Simulation summary

1. AlBaSr2 (P4mm, no. 99): HSE06 hybrid DFT lowest zone-centre optic mode frequency (negative when imaginary) 50.79 1/cm
2. Hg6S3Se2Te (P3m1, no. 156), at the lattice parameters of Cd6S3Se2Te: GGA-PBEsol lowest zone-centre optic mode frequency (negative when imaginary) 11.37 1/cm
3. MnIn (P6/mmm), -1% uniaxial strain along [11-20]: SevenNet-0 (machine-learned potential) lowest zone-centre optic mode frequency (negative when imaginary) 42.53 1/cm
4. NiMoTa2 (P4/mmm, no. 123): r2SCAN meta-GGA lowest zone-centre optic mode frequency (negative when imaginary) 93.79 1/cm